[HSE06 ΔSCF on r2SCAN+rVV10 geometries] fluorinated monoclinic HfO2(001), with 7.6 bridging F per nm², C atom (bonded to H and 2 O) of intact adsorbed HCOOH, coverage 0.95 per nm² (remark: not checked against measurements; one of several forms of this termination; the surface is metastable, as it has a lower form; less sure, as electrons probably drifted into a level that the hole pulls down): C 1s XPS peak shift on the binding-energy scale (zero at C bonded to H and 2 O in gas-phase HCOOH) = -0.30 eV
[HISS + one-dimensional multiphonon theory with HSE06 coupling] GaP (gallium monophosphide), tin substitutional on phosphorus, spin magnetic moments of 1 and 0 μB in charge states 0 and -1, respectively (remark: from an extrapolated curve; other routes probably dominate; such values missed their lab check badly, and real capture can be far faster): hole capture cross-section σp at 300 K via direct multiphonon emission, defect charge q = -1 before capture = 6.3e-16 cm²
[DFT (r2SCAN)] amorphous multicomponent oxide with In, Ga and Zn cations in a mole ratio of 2:1:3, Ga atom (bonded to 4 O; to 5 O without the defect; 2.95 Å from the defect) at interstitial H (charge -1; as a hydroxyl; nearest metals Zn at 2.5 Å, Zn at 2.6 Å, In at 2.8 Å, Ga at 3.0 Å and In at 3.2 Å) (remark: such values missed their lab check; a learned potential made the glass; it may ionize in a larger cell; metals trap two of the electrons, and in HSE06 such forms are almost never as stable as charge +1; includes a lasting rearrangement of the glass): ⁷¹Ga quadrupole coupling constant (C_Q) = 18.8 MHz, EFG asymmetry parameter η = 0.55
[hybrid DFT (HSE06)] HfO2 on Si(001) with an interfacial SiO2 layer, Si atom (bonded to 1 F at 1.60 Å, 1 O at 1.62 Å and 2 Si at 2.33 to 2.34 Å; bonded to the added F; 0.5 Å into the Si from the Si/SiO2 interface at the channel's lower face) at a Si dangling bond (backed by two Si and one O) with added F (charge 0; 0.1 Å into the amorphous SiO2 from the Si/SiO2 interface at the channel's lower face) in a stack (remark: one small model of the interface): IAO partial charge on Si in the ground state = 1.15 e
[r2SCAN ΔSCF] orthorhombic Hf0.5Zr0.5O2 between TiN(111) electrodes with 5.6 more O per nm², O atom (bonded to 1 Si at 1.65 Å, 1 Zr at 2.11 Å and 1 Hf at 2.12 Å; bonded to the added Si; 3.8 Å into the orthorhombic Hf0.5Zr0.5O2 from the electrode's outer plane that the polarization points away from) at Si on Zr's site (3.2 Å into the orthorhombic Hf0.5Zr0.5O2 from the electrode's outer plane that the polarization points away from) in a stack (remark: atoms' shifts narrowly missed their lab check; one small model of the interface; the oxide has a head-to-head domain wall; the shift's zero is unsure by a few tenths of an eV): oxygen 1s binding-energy shift relative to the mean line of defect-free orthorhombic Hf0.5Zr0.5O2 atoms 3 to 5.5 Å from the metal = 0.46 eV
[ωB97M-V//ωB97X-D3(BJ)] gaseous Co(CO)2(NO)(SMe2), name: dicarbonyl(dimethyl sulfide)(nitrosyl)cobalt (remark: spin-contaminated): proportion of Co 3d character in the vertically ionised molecular orbital = 44 %, proportion of N 2p character in the vertically ionised molecular orbital = 21 %, proportion of O 2p character in the vertically ionised molecular orbital = 20 %, proportion of C 2p character in the vertically ionised molecular orbital = 9 %, r_rms of the orbital vacated on vertical ionisation = 1.7 Å
[DFT (r2SCAN)] amorphous Ga-Zn oxide (Ga:Zn = 1:2), O atom (bonded to 1 Ga and 2 Zn; to 2 Ga and 2 Zn without the defect; 1.92 Å from the defect) at an O vacancy (charge +2; the missing O was bonded to 1 Ga and 3 Zn; nearest metals Zn at 2.3 Å, Zn at 2.4 Å, Zn at 2.7 Å, Ga at 3.0 Å and Ga at 3.5 Å) (remark: not checked against measurements; a learned potential made the glass; without the cell's charged background, about 0.2 eV higher per unit of positive charge; with the core hole its sign may differ): initial-state ΔBE(O 1s) vs. the O mean in the defect-free film = 0.00 eV, initial-state O 1s core-level binding energy shift relative to the same atom in the defect-free structure = 0.11 eV
[hybrid DFT (HSE06)] HfZrO4 (hafnium zirconate) in Pc, aluminum substitutional on zirconium paired with an aluminum substitutional on zirconium, polar orthorhombic phase, Hf and Zr in alternate (001) planes, charge -1, spin 1/2, about C1 symmetry, nucleus: Zr with 7 O at 2.04 to 2.32 Å, 3.55 Å from the atom with the most spin (remark: this charge is never the stable one): ⁹¹Zr quadrupole coupling constant CQ = -21.2 MHz, EFG asymmetry parameter η = 0.69, spin density integrated over the atom's Voronoi cell = 0.001 electrons, atomic s spin population ρs (PAW sphere) = -0.001 electrons
[r2SCAN-D4/SMD//B3LYP-D4] Si-O bond breaking by aqueous HF/H3PO4 etchant in the Si(CH3)2(OH)-OSiH3 cluster model of low-k carbon-doped oxide, with 3 extra water molecules treated explicitly, 1 mol L⁻¹ preassembled etchant, via an associative pathway (remark: this method missed its lab check): Gibbs free energy barrier at 25 °C (largest rise from the reactants or any preceding minimum) = 62.8 kJ mol⁻¹, base-10 logarithm of the per-bond Eyring rate in s⁻¹ at 25 °C and a pre-associated etchant concentration of 1 mol L⁻¹ = 1.8
[PBEsol ΔSCF on r2SCAN geometries] sapphire (aluminum(III) oxide), yttrium substitutional on aluminum paired with a gallium substitutional on aluminum, charge 0, atom: O with 2 Al at 1.83 to 1.85 Å, 1 Ga at 2.04 Å and 1 Y at 2.28 Å, 2.0 Å from the defect (remark: such values missed their lab check): O 1s BE shift vs. pristine crystal = -0.50 eV
[HSE06+D3(BJ)] a regular Al-O bond near the interface of amorphous Al2O3 on monolayer WSe2, 1.8 Å into the amorphous Al2O3 from interface 1, total charge 0, reaction: among the atoms of Al-O + H2, a step that breaks Al-O and H-H and forms Al-H, Al-O and O-H (remark: one path at one site in one model; an end point may not be fully relaxed; the path dips below its end; not checked against measurements): reaction energy = 0.42 eV
[harmonic transition-state theory on r2SCAN+rVV10//rev-vdW-DF2] reaction SiIOC(CH3)(CHC(CH3)(O))* → acac* + SiI* on Sc/Si-terminated ScSi(010) (axes c < a < b), acac: acetylacetonate (remark: the same calculation in rev-vdW-DF2 missed its lab check on barriers; close to its periodic image, so may depend on the cell's size; the path may rise further; the barrier may be far too high, as the path may not begin at the reactant's lowest pose; only an estimate, as no saddle converged; further bonds break past the saddle): log10(kf/s⁻¹) at 200 °C = 3.5, log10(kf/s⁻¹) at 300 °C = 5.1, log10(kf/s⁻¹) at 400 °C = 6.2, log10 of the reverse rate constant in s⁻¹ at 300 °C, per site at unit coverages = -2.7